Computed values

Q: What does rVV10 give for NiPt2Pd2Fe3 in P4/nmm (superlattice with 2/2 periodicity)?
A: The N(E) within ~0.4 eV of E_F is 0.907 states/eV per atom, the spin polarization near E_F is -53.54 %, the largest on-site spin moment is 3.167 μB, the spin-orbit-induced magnetic anisotropy energy (positive for an easy axis) is 0.439 meV atom⁻¹, the MCA energy density (+ easy axis, − easy plane) is 4.989 MJ/m³ and the orbital part of the moment on the most strongly magnetic element is 0.078 μB.

Q: What does HISS give for Ag2Zn2FeHf in Imm2 (superlattice with 1/1 periodicity)?
A: The N(E) within ~0.4 eV of E_F is 0.277 states/eV per atom, the spin polarization near E_F is -47.18 % and the largest on-site spin moment is 3.124 μB.

Task: estimate the r²SCAN result for KCs5SbAs in P3m1 (superlattice with 2/2 periodicity).
Answer: volumetric mass density 3.704 g cm⁻³, average distance from each atom to its closest neighbor 3.740 Å, a 6.327 Å, c-axis lattice parameter 23.29 Å, mean separation ⟨d⟩ between arsenic and its 11 closest neighbors 3.928 Å and mean separation ⟨d⟩ between antimony and its 11 closest neighbors 3.989 Å

Task: estimate the BEEF-vdW result for VZrTe4 in P-3m1 (superlattice with 1/1 periodicity).
Answer: N(E) within ~0.4 eV of E_F 0.647 states/eV per atom, spin polarization near E_F 53.42 % and largest on-site spin moment 1.528 μB

Q: What does PBEsol give for ZnIr2YLa in Pmmn (superlattice with 2/2 periodicity)?
A: The N(E) within ~0.4 eV of E_F is 0.583 states/eV per atom.

Task: estimate the PBEsol result for CuFeNiCo in Pmn2_1 (superlattice with 2/2 periodicity).
Answer: volumetric mass density 9.101 g cm⁻³, average distance from each atom to its closest neighbor 2.448 Å, a 8.045 Å, lattice parameter b 5.001 Å, c-axis lattice parameter 4.300 Å and mean separation ⟨d⟩ between copper and its 12 closest neighbors 2.483 Å

Q: What does PBEsol give for Fe4Pt6CoNi in P4/mmm (1 + 1 superlattice)?
A: The magnetic moment per atom is 1.32 μB per atom.

Q: What does r²SCAN give for Cu3Hf in Pm-3m?
A: The N(E) within ~0.4 eV of E_F is 0.891 states/eV per atom.